{"compound": "BaSrZrTiO₆", "space_group": "No. 25", "system": "uniaxial [001] strain of -1.6%", "method": "DFT-PBEsol", "electron band mass [m₀]": 0.60}
{"compound": "TiNbSi₄", "space_group": "No. 22", "system": "uniaxial [001] strain of +1.5%", "method": "SevenNet-l3i5 (machine-learned potential)", "strain energy [meV/atom]": 3.084, "uniaxial stress σ (positive in tension) [GPa]": 4.501}
{"compound": "HoOs₂Sn₂", "space_group": "No. 139", "method": "DFT-r2SCAN", "D(E) averaged from about 0.2 eV below to about 0.2 eV above EF [states/eV per atom]": 1.161, "electron spin polarization in an energy window around EF [%]": -42.85, "maximum site-projected spin moment [μB]": 3.752}
{"compound": "tetragonal PTO", "system": "biaxial ε∥ = -1.2%, (110) plane", "method": "PET-MAD-S 1.6 (machine-learned potential)", "remark": "doubtful: it relaxed to a cell whose proportions differ from the given one's by over 8%", "strain energy [meV/atom]": 2.170, "mean biaxial stress (tension positive) [GPa]": -2.264}